DFT results

PBEsol predicts that an ordered CdS0.5Se0.5(11-20) slab [P3m1] (8.4-Å-thick slab) has a surface formation energy of 0.32 J m⁻².
PET-OMAD-S (machine-learned potential) predicts that an orthorhombic NaTaO3(001) slab [Pnma] (5.5-Å-thick slab) has a surface formation energy of 1.01 J m⁻².
PBE predicts that a TiGeO4(100) slab [Pmn21] (4.4-Å-thick slab) (remark: doubtful: it includes the strain energy of another functional's geometry) has a surface formation energy of 1.78 J m⁻².
r²SCAN gives a HfMoAs4(010) slab [Cm] (8.4-Å-thick slab) (remark: doubtful: it includes the strain energy of another functional's geometry) a surface formation energy of 1.54 J m⁻².
r²SCAN gives a C40 NbSi2(0001) slab (8.8-Å-thick slab) (remark: doubtful: it includes the strain energy of another functional's geometry) a surface formation energy of 2.37 J m⁻².
LDA gives a FeB-type HfSi(001) slab [Pnma] (10.4-Å-thick slab) (remark: doubtful: it includes the strain energy of another functional's geometry) a surface formation energy of 2.71 J m⁻².
LDA+U gives a chalcostibite CuSbS2(100) slab (9.0-Å-thick slab) (remark: doubtful: it includes the strain energy of another functional's geometry) a surface formation energy of 0.56 J m⁻².
PBEsol predicts that a TaIrSi2(100) slab [Pmn21] (6.2-Å-thick slab) (remark: doubtful: it includes the strain energy of another functional's geometry) has a surface formation energy of 1.59 J m⁻².
PBEsol gives a B20 NiSi(001) slab (4.5-Å-thick slab) (remark: doubtful: it includes the strain energy of another functional's geometry) a surface formation energy of 1.22 J m⁻².
PET-OMAD-S (machine-learned potential) gives a Li2AgSn(110) slab [F-43m] (7.0-Å-thick slab) a surface formation energy of 0.71 J m⁻².
r²SCAN gives a WPt3(100) slab [I4/mmm] (7.8-Å-thick slab) a surface formation energy of 2.42 J m⁻².
r2SCAN+rVV10 gives a Ti3CN2(001) slab [I4/mmm] (12.7-Å-thick slab) (remark: doubtful: it includes the strain energy of another functional's geometry) a surface formation energy of 1.60 J m⁻².
r²SCAN gives an ordered Cd0.5Zn0.5Te(010) slab [Cm] (8.8-Å-thick slab) a surface formation energy of 0.27 J m⁻².
rSCAN gives a LiSbF2Br2(100) slab [Pmn21] (7.8-Å-thick slab) (remark: doubtful: it includes the strain energy of another functional's geometry) a surface formation energy of 0.01 J m⁻².
MACE-MPA-0 (machine-learned potential) predicts that a RhPt(101) slab [P4/mmm] (20.3-Å-thick slab) has a surface formation energy of 1.79 J m⁻².
PET-OMAD-S (machine-learned potential) predicts that the (11-20) surface of wurtzite InSb [P63mc] (9.2 Å film) has a surface formation energy of 0.38 J m⁻².
rSCAN gives an ordered Hf0.5Ti0.5O2(100) slab [C2/m] (15.1-Å-thick slab) (remark: doubtful: it includes the strain energy of another functional's geometry) a surface formation energy of 1.16 J m⁻².
PBEsol predicts that a hexagonal close-packed Ni(0001) slab (4.0-Å-thick slab) has a surface formation energy of 2.22 J m⁻². Experiment gives Ni (Fm-3m) a mean surface energy of 2.28 J/m².
SCC-DFTB (tight binding) gives the (0001) surface of Ag [R-3m] (14.2 Å film) a surface formation energy of 1.08 J m⁻². Experiment gives Ag (Fm-3m) a mean surface energy of 1.14 J/m² (crystal-vapor).
PET-OMat-S (machine-learned potential) gives a PbSi3C4(11-20) slab [P3m1] (8.1-Å-thick slab) a surface formation energy of 0.97 J m⁻².
WC gives the (10-10) surface of ScInN2 [R-3m] (3.7 Å film) (remark: doubtful: it includes the strain energy of another functional's geometry) a surface formation energy of 1.84 J m⁻².
PBE predicts that a LiAuSn(10-10) slab [P63/mmc] (16.4-Å-thick slab) has a surface formation energy of 0.90 J m⁻².
bond-order (force field) gives a cubic CdSe(110) slab [F-43m] (8.6-Å-thick slab) a surface formation energy of 0.75 J m⁻².
CHGNet 0.3.0 (machine-learned potential) gives a B27 TiSi(001) slab (5.0-Å-thick slab) a surface formation energy of 1.51 J m⁻².
PET-OMat-S (machine-learned potential) predicts that a PdNi2(001) slab [C2/c] (4.2-Å-thick slab) has a surface formation energy of 1.62 J m⁻².
LDA gives a Cd2ZnSeTe2(010) slab [Imm2] (4.3-Å-thick slab) a surface formation energy of 0.35 J m⁻².
MACE-MPA-0 (machine-learned potential) predicts that a Zr2Ni(101) slab [I4/mcm] (10.0-Å-thick slab) has a surface formation energy of 1.73 J m⁻².
LDA gives an In3Ga2P3As2(010) slab [Imm2] (6.1-Å-thick slab) a surface formation energy of 0.83 J m⁻².
PBE gives an InYAl2N4(11-20) slab [P3m1] (8.5-Å-thick slab) a surface formation energy of 0.91 J m⁻².
PBEsol predicts that the (10-10) surface of WTiN2 [P-3m1] (9.8 Å film) has a surface formation energy of 1.58 J m⁻².
PBEsol gives a TiPtSi(001) slab [Pnma] (7.3-Å-thick slab) a surface formation energy of 2.52 J m⁻².
r²SCAN gives a delta-TiN(001) slab (10.5-Å-thick slab) a surface formation energy of 1.51 J m⁻².